Simulation summary

4H-SiC, Ca_Si, 4H polytype, charge 0, spin 1, on the quasi-cubic site of Si, about Cs symmetry | HSE06 | N↑ − N↓ summed over all C atoms: 1.81 electrons | N↑ − N↓ summed over all Ca atoms: 0.14 electrons | N↑ − N↓ summed over all Si atoms: 0.06 electrons